formula	functional	interfacial energy γ [J/m^2]
ZrB₁₂/α-Ga₂O₃ (0001)	DFT (r2SCAN)	-1.20
Pd₂B/AlN (0001̄)	DFT (r2SCAN)	1.85
ErSi/Si (111)	DFT (r2SCAN)	0.93
La₂Sn₅/AlSb (001)	DFT (r2SCAN)	-0.04
TaCo₂Ga/ZnO (0001̄)	DFT (r2SCAN)	0.67
RhSi/AlN (0001)	DFT (r2SCAN)	2.16
LaZn/AlN (0001)	DFT (r2SCAN)	1.20
Mo₃Si/AlGaAs₂ (001)	DFT (r2SCAN)	1.40